Calculated properties

[DD-PBE0 on HSE06 geometries] rutile germanium dioxide [No. 136], vacant O site adjacent to a substitutional Ga impurity at the Ge site, charge 0, spin 1/2, about Cs symmetry, nucleus: Ge with 5 O at 1.79 to 1.85 Å, 3.63 Å from the atom with the most spin (remark: this charge is never the stable one): ⁷³Ge quadrupolar coupling constant = -25.4 MHz, Voronoi spin population of the atom = 0.063 electrons